formula & space group & functional & result \\
\hline
Ir3WTi4 & I4/mmm, tetragonal & r2SCAN & N_3d(EF) of Ti in states/(eV·Ti atom) 0.45; N_5d(EF) of W in states/(eV·W atom) 0.14; N_5d(EF) of Ir in states/(eV·Ir atom) 0.50 \\
Al3Ga2Zn2 & C2/m, monoclinic & r2SCAN & N_3d(EF) of Zn in states/(eV·Zn atom) 0.015; N_4s(EF) of Ga in states/(eV·Ga atom) 0.11; N_4p(EF) of Ga in states/(eV·Ga atom) 0.29; N_3p(EF) of Al in states/(eV·Al atom) 0.24 \\
ε-SnCu3 & Pmmn, orthorhombic & r2SCAN & N_3d(EF) of Cu in states/(eV·Cu atom) 0.087; N_5s(EF) of Sn in states/(eV·Sn atom) 0.069; N_5p(EF) of Sn in states/(eV·Sn atom) 0.43 \\
PtPdLaCa & Amm2, orthorhombic & r2SCAN & N_3d(EF) of Ca in states/(eV·Ca atom) 0.31; N_5d(EF) of La in states/(eV·La atom) 0.88; N_4f(EF) of La in states/(eV·La atom) 0.079; N_4d(EF) of Pd in states/(eV·Pd atom) 0.091; N_5d(EF) of Pt in states/(eV·Pt atom) 0.13 \\
Co3Zr2Sc2 & I213, cubic & r2SCAN & N_3d(EF) of Sc in states/(eV·Sc atom) 0.53; N_4d(EF) of Zr in states/(eV·Zr atom) 0.84; N_3d(EF) of Co in states/(eV·Co atom) 0.46 \\
CuLa6Se5 & C2/m, monoclinic & r2SCAN+rVV10 & N_5d(EF) of La in states/(eV·La atom) 0.78; N_4f(EF) of La in states/(eV·La atom) 0.13; N_3d(EF) of Cu in states/(eV·Cu atom) 0.063; N_4p(EF) of Se in states/(eV·Se atom) 0.078 \\
ScY3 & P-6m2, hexagonal & r2SCAN & N_4d(EF) of Y in states/(eV·Y atom) 0.69; N_3d(EF) of Sc in states/(eV·Sc atom) 0.75 \\
Cu4Ni15Ge & P4/mmm, tetragonal & r2SCAN & N_3d(EF) of Ni in states/(eV·Ni atom) 0.79; N_3d(EF) of Cu in states/(eV·Cu atom) 0.23; N_4s(EF) of Ge in states/(eV·Ge atom) 0.10; N_4p(EF) of Ge in states/(eV·Ge atom) 0.20 \\